Calculated properties

[r²SCAN] UFe5Si3 (space group P4/mmm): cohesive energy of the solid = 5.06 eV atom⁻¹